Crystal & Space group & System & Functional & Remark & Result \\
\hline
Hf2Ga & I4/mcm & (101) surface, 10.4 Å film & PBEsol & doubtful: it includes the strain energy of another functional's geometry & E_surf 2.01 J/m2 \\
InGaAl₂N₄ & #8 & neutral vacant Ga site (Va_Ga) (site 1 of 2), 32-atom simulation cell & r2SCAN & - & net spin magnetization integrated over the cell 3 μB; highest spin magnetic moment among all atomic sites 0.538 μB \\
HfNi₂Si₂ & #139 & (1 0 0) slab, film thickness 3.7 Å & PBEsol & - & mean nearest-neighbour (NN) spacing 2.311 Å; vertical distance between the film's topmost and bottommost nuclei 2.380 Å; minimum nearest-neighbour distance 2.219 Å \\
CaAlAs & #156 & - & PET-MAD-S 1.6 (machine-learned potential) & - & bulk modulus B 50 GPa \\